{"formula": "orthorhombic Al2Te2S", "sg": "C222_1", "case": "zinc atom occupying an aluminum lattice site (Zn(Al))", "xc": "r2SCAN+rVV10, against HSE06's band edges", "zinc acceptor ionization energy [eV]": 0.51, "deepest defect level measured from the nearest band edge [eV]": 0.51}